Q: What does PBEsol give for In3GaP4 in Cm?
A: The hole mass (harmonic mean over directions) is 0.133 m_e.

Task: estimate the PBE result for Al3InO6 in Cm.
Answer: hole mass (harmonic mean over directions) 3.089 m_e and energy of mixing from In2O3 and Al2O3 in the C2/m structure 38.40 meV/atom

Task: estimate the r2SCAN+D3(BJ) result for TiBrCl3 in P1 (remark: doubtful).
Answer: hole mass (harmonic mean over directions) 1.901 m_e

Q: What does PBEsol+D3(BJ) give for Na2MgSeS in I212121 (remark: doubtful)?
A: The hole mass (harmonic mean over directions) is 3.550 m_e.

Q: What does PBE give for Al2B4P5N in Cm?
A: The hole mass (harmonic mean over directions) is 0.398 m_e and the energy of mixing from Al6P5N and B6P5N in the P31m structure is 80.56 meV/atom.

Q: What does PBEsol give for CdHgZnTe3 in Imm2 (remark: doubtful: the gap is so narrow that the bands may be inverted)?
A: The hole mass (harmonic mean over directions) is 0.069 m_e.

Task: estimate the revPBE result for Al4SbAs3 in P-43m.
Answer: hole mass (harmonic mean over directions) 0.200 m_e

Q: What does LDA give for CdSnI3Br in Cm?
A: The hole mass (harmonic mean over directions) is 0.935 m_e.

Task: estimate the PBE result for ScInAl2O6 in R3 (remark: doubtful).
Answer: hole mass (harmonic mean over directions) 2.301 m_e

Task: estimate the LDA result for Ca6As3Br2Cl in P31m (remark: doubtful).
Answer: hole mass (harmonic mean over directions) 1.004 m_e

Task: estimate the r2SCAN result for Al5InGa2P2As6 in Pm.
Answer: hole mass (harmonic mean over directions) 0.348 m_e

Task: estimate the PBEsol result for Pb4SSeTe2 in C2/m (remark: doubtful).
Answer: hole mass (harmonic mean over directions) 0.106 m_e

Q: What does LDA give for a two-dimensional crystal of 2H-WTe2 in P63/mmc (2-layer) (remark: doubtful)?
A: The hole mass (harmonic mean over directions) is 2.189 m_e.

Task: estimate the revPBE result for In2TaVO8 in Amm2.
Answer: hole mass (harmonic mean over directions) 2.508 m_e, highest zone-centre vibration of the computed cell 897.1 cm⁻¹ and energy of mixing from InVO4 and InTaO4 in the Cmcm structure 6.825 meV/atom

Task: estimate the PBEsol result for LuSc5Ta2O14 in C2.
Answer: hole mass (harmonic mean over directions) 1.786 m_e and energy of mixing from Lu3TaO7 and Sc3TaO7 in the C2221 structure -13.32 meV/atom

Task: estimate the PBE result for Ga10P8SbAs in Pm (remark: doubtful: the gap is so narrow that the bands may be inverted).
Answer: hole mass (harmonic mean over directions) 0.167 m_e

Q: What does LAK give for InGaAlN3 in Cm?
A: The hole mass (harmonic mean over directions) is 0.632 m_e.

Task: estimate the TPSS result for Sn2GeSeTe2 in P3m1.
Answer: hole mass (harmonic mean over directions) 0.298 m_e

Task: estimate the r2SCAN result for Ag4Al3InTe8 in C2.
Answer: hole mass (harmonic mean over directions) 0.283 m_e and energy of mixing from AgInTe2 and AgAlTe2 in the I-42d structure 2.544 meV/atom

Task: estimate the r2SCAN+rVV10 result for a two-dimensional crystal of 3R-MoS2 (4-layer).
Answer: hole mass (harmonic mean over directions) 0.676 m_e

Q: What does GLLB-SC give for Bi4Sb4S6Te3Se3 in Pm?
A: The hole mass (harmonic mean over directions) is 0.617 m_e.

Q: What does PBE give for Ca2PbF6 in P-3m1?
A: The hole mass (harmonic mean over directions) is 4.865 m_e, the shear modulus (Hill average) is 28.99 GPa, the Young's modulus (Hill average) is 76.69 GPa, the elastic constant C11 is 104.4 GPa and the elastic constant C12 is 53.13 GPa.

Task: estimate the PBEsol result for a sheet of Sn3ZnO4.
Answer: hole mass (harmonic mean over directions) 4.593 m_e

Q: What does PBEsol give for YSc4AlInN7 in Cm?
A: The hole mass (harmonic mean over directions) is 0.448 m_e and the energy of mixing from YSc4In2N7 and YSc4Al2N7 in the Cm structure is 8.579 meV/atom.

Task: estimate the r2SCAN+D3(BJ) result for AlB3N2P2 in Cm (remark: doubtful).
Answer: hole mass (harmonic mean over directions) 0.620 m_e

Q: What does PW91 give for Mg2InGa3O8 in R-3m (remark: doubtful)?
A: The hole mass (harmonic mean over directions) is 1.663 m_e.

Task: estimate the revPBE+D3 result for a sheet of Sb2Te3 in R-3m (3 layers).
Answer: hole mass (harmonic mean over directions) 0.297 m_e

Task: estimate the PW91 result for Mg7CdS4Te2Se2 in Pm.
Answer: hole mass (harmonic mean over directions) 0.485 m_e

Q: What does r2SCAN+D3(BJ) give for Al3PAs2 in I-4m2?
A: The hole mass (harmonic mean over directions) is 0.299 m_e.

Task: estimate the SCAN result for In2O3 in Pbcn (remark: doubtful).
Answer: hole mass (harmonic mean over directions) 2.040 m_e

Task: estimate the LDA result for Ga3P3H2 in R3m.
Answer: hole mass (harmonic mean over directions) 0.298 m_e

Q: What does PW91 give for In2GaAl3P6 in Cm?
A: The hole mass (harmonic mean over directions) is 0.264 m_e.